Computed values

With rev-vdW-DF2, we obtain for Cu3 Mg1 O4 (Amm2, #38) (with the lattice vectors of MgSn3O4) an average nearest-neighbour interatomic distance of 1.923 Å and a mean distance d_avg of the 4 nearest atoms from the Cu site of 1.939 Å. With GGA-PBEsol, we obtain for ordered Hf0.5Ti0.5O2 (P2_1, #4) ((001) in-plane biaxial strain of +1.6%, no out-of-plane cell relaxation) an average nearest-neighbour interatomic distance of 1.995 Å, a minimum distance from Hf to its nearest neighbors of 2.057 Å and a longest center-to-vertex distance in the Hf coordination polyhedron of 2.234 Å. Calculations on Co1 Fe1 (P-6m2, #187) (with the lattice vectors of FePd) with GGA-PBE yield an average nearest-neighbour interatomic distance of 2.679 Å and a mean distance d_avg of the 12 nearest atoms from the Co site of 2.702 Å. With GGA-PBE, we obtain for a sheet of Bi2Te2S (+3.6% uniaxial strain along a shortest lattice vector) an average nearest-neighbour interatomic distance of 3.032 Å, a z_max − z_min of the atomic positions of 6.986 Å, a minimum distance from Bi to its nearest neighbors of 3.020 Å, a longest center-to-vertex distance in the Bi coordination polyhedron of 3.069 Å and an in-plane transverse strain of -0.858 %. With DFT-LDA, we obtain for Co1 Fe3 Mn1 Ni1 (P4mm, #99) (shear strain of +1.2% between the [001] and [110] directions) an average nearest-neighbour interatomic distance of 2.387 Å, a minimum distance from Ni to its nearest neighbors of 2.398 Å and a longest center-to-vertex distance in the Ni coordination polyhedron of 2.467 Å. With GGA-PBE, we obtain for Hf2 V1 Zr1 (Imm2, #44) ((001) in-plane biaxial strain of +1%, no out-of-plane cell relaxation) an average nearest-neighbour interatomic distance of 2.830 Å, a minimum distance from Hf to its nearest neighbors of 2.810 Å and a longest center-to-vertex distance in the Hf coordination polyhedron of 3.551 Å. With GGA-PBE, we obtain for ScYN2 (P4/mmm) (on the lattice of ScInN2) an average nearest-neighbour interatomic distance of 2.300 Å and a mean distance d_avg of the 6 nearest atoms from the Y site of 2.309 Å. Calculations on a sheet of C (+1% uniaxial strain in its plane, at right angles to a shortest lattice vector) with GGA-PBEsol yield an average nearest-neighbour interatomic distance of 1.422 Å, a z_max − z_min of the atomic positions of 0.000 Å, a minimum distance from C to its nearest neighbors of 1.422 Å, a longest center-to-vertex distance in the C coordination polyhedron of 1.431 Å and an in-plane transverse strain of -0.179 %. Calculations on Ag1 Al1 Cu1 (P3m1, #156) (shear strain of +6.75% between the [1-100] and [11-20] directions) with GGA-PBEsol yield an average nearest-neighbour interatomic distance of 2.576 Å, a minimum distance from Cu to its nearest neighbors of 2.513 Å and a longest center-to-vertex distance in the Cu coordination polyhedron of 2.890 Å. Calculations on Ni1 Se1 (Fm-3m, #225) ((001) in-plane biaxial strain of +1.5%, no out-of-plane cell relaxation) with GGA-PBEsol yield an average nearest-neighbour interatomic distance of 2.451 Å, a minimum distance from Se to its nearest neighbors of 2.451 Å and a longest center-to-vertex distance in the Se coordination polyhedron of 2.488 Å. Calculations on B1 Ge2 Ta1 (R3m, #160) (with the lattice vectors of VBGe2) with GGA-PBE yield an average nearest-neighbour interatomic distance of 2.483 Å and a mean distance d_avg of the 4 nearest atoms from the Ta site of 2.394 Å. Calculations on As2 Ge1 Na1 Rb1 (Ima2, #46) (with the lattice vectors of KNaGeAs2) with GGA-PBE yield an average nearest-neighbour interatomic distance of 2.787 Å and a mean distance d_avg of the 8 nearest atoms from the Rb site of 3.417 Å. Calculations on a nanosheet of Hf2 Se6 V1 (under an in-plane biaxial strain of +2.4%) with GGA-PBEsol yield an average nearest-neighbour interatomic distance of 2.585 Å, a z_max − z_min of the atomic positions of 3.158 Å, a minimum distance from Hf to its nearest neighbors of 2.629 Å and a longest center-to-vertex distance in the Hf coordination polyhedron of 2.694 Å. With GGA-PBEsol, we obtain for B2 AlNi (with the lattice vectors of AlCu) an average nearest-neighbour interatomic distance of 2.564 Å and a mean distance d_avg of the 8 nearest atoms from the Ni site of 2.564 Å. With GGA-PBEsol, we obtain for a nanosheet of S4 Sn1 W1 an average nearest-neighbour interatomic distance of 2.427 Å, a z_max − z_min of the atomic positions of 2.848 Å, an a-axis length of 3.422 Å, a unit-cell parameter b of 6.493 Å and a mean distance d_avg of the 6 nearest atoms from the W site of 2.409 Å. Calculations on K2TaNbO6 (R3m) (+4.5% biaxial strain in the (0001) plane, other dimensions held) with GGA-PBE yield an average nearest-neighbour interatomic distance of 2.083 Å, a minimum distance from O to its nearest neighbors of 1.897 Å and a longest center-to-vertex distance in the O coordination polyhedron of 2.284 Å.